Simulation summary

We ran r2SCAN ΔSCF on r2SCAN+rVV10 geometries on a C atom (in a molecule with no bond to the surface; bonded to 3 F and C; one of 2 alike) of intact adsorbed hexafluoroacetylacetone (enol) on a-SiO2 functionalized with OH at 4.1 groups/nm² (at a coverage of 0.69/nm²) (remark: its lab check passed, but had no case like this; one small patch, and a learned potential made the glass; the surface is metastable, as it has a lower form) and found that its BE(C 1s) relative to E_vac of the surface prior to adsorption (single-line experimental calibration) is 298.40 eV.
We ran ωB97M-V//ωB97X-D3(BJ) on the gas-phase DEA reaction HCO + e⁻ → CH + O⁻ (remark: not checked against measurements) and found that its E_th (thermochemical, 0 K) is 6.82 eV.
When a vacancy of Si next to a vacancy of Si in 4H-SiC in P63mc (on the quasi-cubic site of Si and the quasi-cubic site of Si, net spin 2 μB at charge 0 and 3 μB at charge -1) is calculated with DD-r2SCAN + one-dimensional multiphonon theory with HSE06 coupling (remark: the same atoms are lower as another defect; the spin is unsure; may be a broken-symmetry spin state; from an extrapolated curve; other routes probably dominate; such values missed their lab check badly, and real capture can be far faster), the direct non-radiative multiphonon capture cross-section for holes at 300 K, defect initially in charge state -1 is 7e-22 cm².
When an O atom (bonded to 3 Ga and 1 Zn; 2.39 Å from the defect) at an O vacancy (charge 0; the missing O was bonded to 3 Ga; nearest metals Ga at 1.5 Å, Ga at 1.7 Å, Ga at 2.3 Å, Ga at 3.1 Å and Zn at 3.1 Å) in amorphous In-Ga-Zn oxide (In:Ga:Zn = 1:4:1) is calculated with LAK on r2SCAN geometries (remark: such values missed their lab check; a learned potential made the glass; the sign means little, as η is near 1), the C_Q(¹⁷O) is 3.11 MHz.
We ran scalar-relativistic LDA on an isolated pair of neutral F and Zn atoms (lowest electronic state found, head-on collision, by centre-of-mass energy) (remark: not checked against measurements) and found that its minimum approach distance at an energy of 1 eV is 1.330 Å, its minimum approach distance at an energy of 3 eV is 1.280 Å, its minimum approach distance at an energy of 10 eV is 1.170 Å, its minimum approach distance at an energy of 30 eV is 1.016 Å, its minimum approach distance at an energy of 100 eV is 0.801 Å and its minimum approach distance at an energy of 300 eV is 0.590 Å.
We ran DD-PBE0 on HSE06 geometries on Au on Si's site in β-Si3N4 in P63/m (charge 0, spin 1/2, about C1 symmetry, nucleus: N with 3 Si at 1.78 to 1.81 Å, 3.15 Å from the atom with the most spin) (remark: the ground state is unsure) and found that its isotropic ¹⁴N hfcc is 3.84 MHz, its dipolar hyperfine coupling T of ¹⁴N (A∥ = A_iso + 2T) is 1.29 MHz, its C_Q(¹⁴N) is -1.18 MHz and its atomic spin population (Voronoi partitioning) is 0.022 electrons.
When the reaction RuO4 → RuO3* + O* at a full inhibitor layer of pivalic acid (bound by tBuCOOH → C5H9O2* + ½ H2; 3.4 per nm²) on clean Cu(111) surface (lateral cell area: 1.48 nm²) is calculated with optB88-vdW//r2SCAN+rVV10 (remark: not checked against measurements; the inhibitors move aside, over an unknown barrier), the energy change of reaction from isolated reactants to adsorbed products is -1.93 eV.
We ran rev-vdW-DF2//r2SCAN+rVV10 on the etch step (*Si)GeHCl2 → *SiH + GeCl2(g) (GeCl2 leaving) on (111) surface of silicon with every outermost atom terminated by a single hydrogen atom (periodic slab with a lateral area of 1.15 nm²) (remark: not checked against measurements) and found that its reaction energy (to the adsorbed products, before desorption) is 0.31 eV.